Calculated properties

Task: estimate the DFT (LDA) result for hexagonal LiBaBi (space group P6_3/mmc).
Answer: electron band mass 0.30 mₑ